Computed values

Sc3HfN4 in No. 139 was studied in G0W0 from r²SCAN, where its lifetime of electrons at 2 eV by G0W0 equals 6.5 fs, its inelastic mean free path of electrons at 2 eV by G0W0 equals 5.4 nm and its inelastic mean free path of electrons at 5 eV by G0W0 equals 0.9 nm.

ZrTaC2 in R-3m was studied in G0W0 from r²SCAN, where its lifetime of electrons at 2 eV by G0W0 equals 10.5 fs, its inelastic mean free path of electrons at 2 eV by G0W0 equals 7.9 nm, its inelastic mean free path of electrons at 5 eV by G0W0 equals 1.3 nm, its lifetime of holes at 2 eV by G0W0 equals 16.9 fs and its inelastic mean free path of holes at 2 eV by G0W0 equals 12.6 nm.

Within G0W0 from r²SCAN, Lu5CN4 in I4/m (start: r²SCAN) is found to have a lifetime of electrons at 2 eV by G0W0 of 8.6 fs, an inelastic mean free path of electrons at 2 eV by G0W0 of 7.9 nm, a lifetime of holes at 2 eV by G0W0 of 3.8 fs, an inelastic mean free path of holes at 2 eV by G0W0 of 0.8 nm and an inelastic mean free path of electrons at 5 eV by G0W0 of 2.6 nm.

Within G0W0 from r²SCAN, Cu9Au5 in R-3m is found to have a lifetime of electrons at 2 eV by G0W0 of 13.0 fs, an inelastic mean free path of electrons at 2 eV by G0W0 of 12.4 nm, an inelastic mean free path of electrons at 5 eV by G0W0 of 2.1 nm, a lifetime of holes at 2 eV by G0W0 of 18.1 fs and an inelastic mean free path of holes at 2 eV by G0W0 of 1.3 nm.